{"compound": "Ga7Ni2Y2Ge", "space_group": "I4mm", "method": "r2SCAN meta-GGA", "density [g/cm³]": 6.85, "energy above competing phases [meV/atom]": 16, "cohesive energy [eV/atom]": 3.99, "states at Fermi level [per eV per atom]": 0.31}
{"compound": "Co2Sm3Ge3", "space_group": "Cmcm", "method": "DFT (PBEsol)", "remark": "4f moments left out", "net moment [μB/atom]": 0.0}
{"compound": "Ni2TiIn", "space_group": "Fm-3m", "method": "r2SCAN meta-GGA", "volume [Å³/atom]": 14}
{"compound": "Fe3MgO5", "space_group": "Cmcm", "method": "r2SCAN+U", "net moment per magnetic atom with spins free to turn [μB]": 0.00}
{"compound": "V2CaO5", "space_group": "Pmmn", "method": "r2SCANh", "energy of formation [eV/atom]": -3.0}
{"compound": "VCr2O6 (100)", "space_group": "P42/mnm", "method": "r2SCAN meta-GGA", "work function [eV]": 6.6}
{"compound": "TiLa2N3", "space_group": "C2/c", "method": "r2SCAN meta-GGA", "net moment [μB/atom]": 0.0}
{"compound": "Mo5Ge3", "space_group": "I4/mcm", "method": "r2SCAN meta-GGA", "volume [Å³/atom]": 15}
{"compound": "BiY6Se4 (013)", "space_group": "Cmcm", "method": "r2SCAN meta-GGA", "work function [eV]": 3.5}
{"compound": "BiSb3Se6", "space_group": "Pmc21", "method": "HSE06 hybrid DFT", "calculated band gap [eV]": 1.4}
{"compound": "Al2MgO4 spinel", "space_group": "Fd-3m", "measured": "formation enthalpy -552.8 kcal/mol (spinel, 298 K)", "method": "SCAN", "energy of formation [eV/atom]": -3.3}
{"compound": "In2Ba3O6", "space_group": "I4/mmm", "method": "a learned potential, quasi-harmonic to first order, on a structure that the potential relaxed and DFT didn't", "thermal expansion along c at 300 K by a learned potential [10⁻⁶/K]": 16.2}
{"compound": "C6H5N3", "space_group": "P21/c", "method": "r2SCAN meta-GGA", "volume [Å³/atom]": 11}
{"compound": "SbTeSe", "space_group": "C2/m", "method": "r2SCAN+rVV10", "energy of formation [eV/atom]": -0.2}
{"compound": "NiSbAs", "space_group": "Pmn21", "method": "r2SCAN meta-GGA", "shear modulus [GPa]": 54, "Young's modulus [GPa]": 139}
{"compound": "PtCs2As2", "space_group": "Cmcm", "method": "r2SCAN meta-GGA", "volume [Å³/atom]": 34}
{"compound": "Ga2Fe5Si", "space_group": "C2/m", "method": "r2SCAN meta-GGA", "shear modulus [GPa]": 46, "Young's modulus [GPa]": 125}
{"compound": "MnCu2SiTe4", "space_group": "I-42m", "method": "r2SCAN meta-GGA", "density [g/cm³]": 5.49, "energy above competing phases [meV/atom]": 21, "cohesive energy [eV/atom]": 3.33}
{"compound": "rhombohedral GeTe", "method": "HSE06 hybrid DFT", "calculated least direct gap [eV]": 1.08}
{"compound": "AgLaBaS3", "space_group": "Pnma", "method": "G0W0 from r2SCAN (with r2SCAN's spin-orbit coupling added)", "calculated least direct gap by G0W0 with spin-orbit coupling [eV]": 2.98, "calculated excess of the least direct gap over the band gap by G0W0 with spin-orbit coupling [eV]": 0.00}
{"compound": "Cr2Cu5O10", "space_group": "P-1", "method": "r2SCAN+U", "bulk modulus [GPa]": 68}
{"compound": "Zr2ZnC", "space_group": "P63/mmc", "method": "r2SCAN meta-GGA", "density [g/cm³]": 6.31, "energy above competing phases [meV/atom]": 117, "cohesive energy [eV/atom]": 5.69, "states at Fermi level [per eV per atom]": 0.70}
{"compound": "AlNaP", "space_group": "P-3m1", "method": "r2SCAN meta-GGA", "energy of formation [eV/atom]": -0.5}
{"compound": "ZnFeO5P (010)", "space_group": "Cc", "method": "r2SCAN+U", "remark": "perhaps lowered by a distortion", "surface energy [J/m2]": 1.0}
{"compound": "GaNiLa2", "space_group": "Amm2", "system": "no spin", "method": "r2SCAN meta-GGA", "energy of formation [eV/atom]": -0.4}
{"compound": "HfVO4", "space_group": "C2/m", "method": "PBEsol+DMFT at 600 K", "magnetic ions' share of the states at the poorer edge of the gap by DMFT, taken as 0 if there is no gap or a wide band sets it [%]": 80}
{"compound": "Au2La4O", "space_group": "I4/mmm", "method": "r2SCAN meta-GGA", "density [g/cm³]": 8.45, "energy above competing phases [meV/atom]": 41, "cohesive energy [eV/atom]": 5.00, "states at Fermi level [per eV per atom]": 0.84}
{"compound": "Pt2Rh2Re (21-1)", "space_group": "C2/m", "method": "r2SCAN meta-GGA", "surface energy [J/m2]": 2.2}
{"compound": "Pb3SiTe4", "space_group": "Pm-3m", "method": "r2SCAN+rVV10", "energy of formation [eV/atom]": -0.2}
{"compound": "Ba2FeUO6", "space_group": "Fm-3m", "method": "HSE06 hybrid DFT", "calculated band gap [eV]": 2.8}
{"compound": "B1 LaTe", "measured": "density 6.68 g/cm³ (cubic, theoretical density)", "method": "r2SCAN meta-GGA", "density [g/cm³]": 6.46, "energy above competing phases [meV/atom]": -106, "states at Fermi level [per eV per atom]": 0.69}
{"compound": "Ni4Co4Fe", "space_group": "I4/mmm", "method": "r2SCAN meta-GGA", "largest atomic moment [μB]": 2.97, "magnetisation [T]": 1.54, "size of the spin polarisation at Fermi level [%]": 73, "lead of parallel spins over the best other order [meV per magnetic atom]": 123}